Computed values

* YPt2In in P63/mmc, r2SCAN structure: GGA-PBEsol mean Fermi velocity 5.96 ×10⁵ m/s
* L12 PdCu<sub>3</sub>, DFT-r2SCAN optimised crystal structure: r²SCAN mean Fermi velocity 8.49 ×10⁵ m/s
* ThCr2Si2-type SrPd<sub>2</sub>Sb<sub>2</sub>, DFT-r2SCAN optimised crystal structure: r²SCAN mean Fermi velocity 8.36 ×10⁵ m/s
* La<sub>3</sub>Ni<sub>4</sub>Ga<sub>2</sub> in C2/m, r²SCAN geometry, b < c < a setting: LAK mean Fermi velocity 2.99 ×10⁵ m/s
* Mg<sub>2</sub>Ni<sub>3</sub>Si Laves phase, DFT-r2SCAN optimised crystal structure: GGA-PBEsol mean Fermi velocity 4.30 ×10⁵ m/s
* Zr<sub>3</sub>Cu<sub>4</sub>Ge<sub>2</sub> in P-62m, DFT-r2SCAN optimised crystal structure: GGA-PBEsol mean Fermi velocity 2.71 ×10⁵ m/s
* Ta<sub>2</sub>Se<sub>3</sub> in P2<sub>1</sub>/m, structure optimized with r2SCAN, axes chosen so that c > a > b: r2SCAN + SOC mean Fermi velocity 2.75 ×10⁵ m/s
* Ca<sub>2</sub>Pd<sub>2</sub>Ag in Immm, structure optimized with r2SCAN, axes chosen so that c > b > a: r²SCAN mean Fermi velocity 8.12 ×10⁵ m/s
* BaIr<sub>2</sub>Si<sub>2</sub> in P2<sub>1</sub>/c, r²SCAN geometry, b < c < a setting: LAK mean Fermi velocity 3.97 ×10⁵ m/s
* LaNiC2 in Amm2, r2SCAN structure, axes a < b < c: r²SCAN mean Fermi velocity 3.39 ×10⁵ m/s
* cubic ReO3 in Pm-3m, r2SCAN structure: r2SCAN + SOC mean Fermi velocity 8.82 ×10⁵ m/s
* LiZnGe in P-6m2, DFT-r2SCAN optimised crystal structure: LAK mean Fermi velocity 8.62 ×10⁵ m/s
* HfRuGe in P-62m, r2SCAN structure: HSE06 mean Fermi velocity 6.58 ×10⁵ m/s
* HfVP in Pnma, r2SCAN structure, axes b < a < c: GGA-PBEsol mean Fermi velocity 3.23 ×10⁵ m/s
* ScRuSi in P-62m, DFT-r2SCAN optimised crystal structure: r²SCAN mean Fermi velocity 4.46 ×10⁵ m/s
* Pt<sub>3</sub>Al in Pm-3m, DFT-r2SCAN optimised crystal structure: HSE06 (remark: the lattice has imaginary phonons at 295 K in one or more functionals) mean Fermi velocity 5.34 ×10⁵ m/s
* Zr9Ni11 in I4/m, r2SCAN structure: r2SCAN + SOC mean Fermi velocity 2.39 ×10⁵ m/s
* B19 MoPt, structure optimized with r2SCAN, axes chosen so that c > a > b: HSE06 mean Fermi velocity 7.26 ×10⁵ m/s
* rock-salt ScP, DFT-r2SCAN optimised crystal structure: GGA-PBEsol mean Fermi velocity 7.27 ×10⁵ m/s
* SrPb<sub>3</sub> in Pm-3m, DFT-r2SCAN optimised crystal structure: HSE06 (remark: the lattice has imaginary phonons at 295 K in one or more functionals) mean Fermi velocity 10.4 ×10⁵ m/s
* CaHg<sub>3</sub> in P6<sub>3</sub>/mmc, DFT-r2SCAN optimised crystal structure: r2SCAN + SOC mean Fermi velocity 8.08 ×10⁵ m/s
* Y<sub>6</sub>Pt<sub>13</sub>Ga<sub>4</sub> in Im-3m, DFT-r2SCAN optimised crystal structure: LAK mean Fermi velocity 4.63 ×10⁵ m/s
* Sr10Al4Si6O in Immm, r2SCAN structure, axes a < b < c: r²SCAN mean Fermi velocity 3.80 ×10⁵ m/s
* Hf<sub>2</sub>In<sub>5</sub> in P4/mbm, DFT-r2SCAN optimised crystal structure: r²SCAN mean Fermi velocity 5.10 ×10⁵ m/s
* ZrTi<sub>2</sub>H<sub>4</sub> in Fd-3m, DFT-r2SCAN optimised crystal structure: r²SCAN (remark: its Fermi surface is small, so slight doping could change this greatly) mean Fermi velocity 3.03 ×10⁵ m/s
* CaPdCd2 in Pnma, r2SCAN structure, axes c < a < b: r2SCAN + SOC mean Fermi velocity 5.74 ×10⁵ m/s
* MgRuSn<sub>4</sub> in I4/mcm, DFT-r2SCAN optimised crystal structure: HSE06 mean Fermi velocity 6.90 ×10⁵ m/s
* Nb4AlC3 in P63/mmc, r2SCAN structure: LAK mean Fermi velocity 4.28 ×10⁵ m/s
* LuPdIn in P-62m, DFT-r2SCAN optimised crystal structure: HSE06 mean Fermi velocity 6.13 ×10⁵ m/s
* RhSb in Pnma, r2SCAN structure, axes b < a < c: r2SCAN + SOC mean Fermi velocity 5.17 ×10⁵ m/s
* LaRhSi<sub>3</sub> in I4mm, DFT-r2SCAN optimised crystal structure: GGA-PBEsol mean Fermi velocity 5.81 ×10⁵ m/s
* Ba<sub>2</sub>N in R-3m, DFT-r2SCAN optimised crystal structure: HSE06 (remark: without dispersion, so weakly bound layers or chains may lie too far apart) mean Fermi velocity 4.84 ×10⁵ m/s